DFT results

According to HSE06 hybrid DFT, rhombohedral Li3PdSc3O8 (R-3m) has a theoretical band gap of 3.5 eV.
According to r2SCAN meta-GGA, Ba2CeCu2S5 (C2/m) has a theoretical band gap of 0.4 eV.
At the r2SCAN meta-GGA level, rhombohedral SrMg(CO3)2 (R-3) shows a theoretical band gap of 5.7 eV.
At the HSE06 hybrid DFT level, rhombohedral Y6UO12 (R-3) shows a theoretical band gap of 3.8 eV.
At the r2SCAN+rVV10 level, monoclinic Tl3Sr2US6 (C2/m) shows a theoretical band gap of 1.4 eV.
According to HSE06 hybrid DFT, monoclinic Rb2NpI2Cl4 (C2/m) has a theoretical band gap of 2.9 eV.
According to HSE06 hybrid DFT, Rb(NH3)2F (C2/c) has a theoretical band gap of 6.1 eV.
At the r2SCAN meta-GGA level, tetragonal TiV5Au2 (P-4m2) shows a theoretical band gap of 0.0 eV.
According to HSE06 hybrid DFT, rhombohedral NaN3 (R-3m) has a theoretical band gap of 5.3 eV.
According to GW (G0W0@r2SCAN), Pd(NO3)2 (P21/c) has a theoretical band gap of 3.8 eV.
At the HSE06 hybrid DFT level, Ba2MgC6O6N6 (R-3) shows a theoretical band gap of 5.7 eV.
At the HSE06 hybrid DFT level, FeAsP (Pmn21) shows a theoretical band gap of 1.4 eV.
According to r2SCAN meta-GGA, hexagonal YbAuSb (P63mc) has a theoretical band gap of 0.0 eV.
At the HSE06 hybrid DFT level, monoclinic BaMgF6 (C2/m) shows a theoretical band gap of 3.1 eV.
At the HSE06 hybrid DFT level, triclinic Ba2CeWO6 (P-1) shows a theoretical band gap of 1.1 eV.
According to HSE06 hybrid DFT, tetragonal Cu2WTe4 (I-42m) has a theoretical band gap of 1.1 eV.
At the HSE06 hybrid DFT level, orthorhombic RbPbBi (Imm2) shows a theoretical band gap of 0.0 eV.
According to HSE06 hybrid DFT, tetragonal CeAu2ZnGe (I4mm) has a theoretical band gap of 0.0 eV.
According to HSE06 hybrid DFT, monoclinic Cs2IrO2F4 (C2/m) has a theoretical band gap of 1.8 eV.
According to HSE06 hybrid DFT, trigonal (NH4)2TiF6 (P-3m1) has a theoretical band gap of 7.1 eV.
According to HSE06 hybrid DFT, monoclinic Sn3BrF5 (P21/c) has a theoretical band gap of 4.0 eV.
At the HSE06 hybrid DFT level, SrPbCr2O8 (P-3m1) shows a theoretical band gap of 3.5 eV.
At the HSE06 hybrid DFT level, monoclinic ordered Hf0.5Zr1.5S3 (C2/m) shows a theoretical band gap of 0.0 eV.
At the HSE06 hybrid DFT level, triclinic Lu6IrBr10 (P-1) shows a theoretical band gap of 0.5 eV.
At the r2SCAN+rVV10 level, monoclinic Rb2LaCeSe4 (P2/m) shows a theoretical band gap of 1.1 eV.
At the HSE06 hybrid DFT level, orthorhombic Ba2GeS3F2 (Pnma) shows a theoretical band gap of 3.8 eV.
At the HSE06 hybrid DFT level, tetragonal La2PbTe (P4/mmm) shows a theoretical band gap of 0.0 eV.
At the HSE06 hybrid DFT level, CeMgGeH (P4/nmm) shows a theoretical band gap of 0.0 eV.
At the HSE06 hybrid DFT level, rhombohedral ordered Ba1.5Sr0.5YSbO6 (R3) shows a theoretical band gap of 5.7 eV.
According to r2SCAN meta-GGA, rhombohedral Li2Ni3Ge2 (R-3m) has a theoretical band gap of 0.0 eV.
At the HSE06 hybrid DFT level, cubic Cs2HgPo (Fm-3m) shows a theoretical band gap of 2.2 eV.
At the r2SCAN meta-GGA level, tetragonal ordered BaIn2Ga1.5Al0.5 (P-4m2) shows a theoretical band gap of 0.0 eV.